{"formula": "Ru(0001), with a quarter layer of O in hcp hollows (2×2)", "case": "surface Ru atom (bonded to O and 9 Ru, and to Cl of the adsorbate; 1.1 Å below the adsorbate-free surface's top heavy atom; one of 3 alike) beside the adsorbed product of the step TiCl4 → TiCl3* + Cl*, coverage 0.99 per nm²", "xc": "PBEsol ΔSCF on r2SCAN+rVV10 geometries", "remark": "its lab check passed, but had no case like this; the product may have lower forms", "Ru 3d5/2 XPS peak position on a Fermi-referenced binding-energy scale calibrated with one measured line [eV]": 280.20, "ΔBE(Ru 3d5/2) vs. the substrate peak [eV]": 0.21}
{"formula": "pristine RuAl (110) facet", "case": "surface Ru atom (bonded to 6 Al and 4 Ru, and to Si and Cl of the adsorbate; 0.2 Å above the adsorbate-free surface's top heavy atom) beside reacted SiMe3Cl (split into C2H6Si (on Ru), CH3 (on Ru) and Cl (on Al and Ru)), coverage 1.00 per nm²", "xc": "PBEsol ΔSCF on r2SCAN+rVV10 geometries", "remark": "its lab check passed, but had no case like this; its calibration, in a metal, may not carry over; other products may be lower", "Ru 3d5/2 XPS peak position on a Fermi-referenced binding-energy scale calibrated with one measured line [eV]": 278.95}